Task: estimate the PBE result for F substituting for N (next to 4 Ta and 2 W) in TaWN2 (Pmm2) (12.5% F).
Answer: electronic DOS in a window of about ±0.4 eV centered on the Fermi energy 0.384 states/eV per atom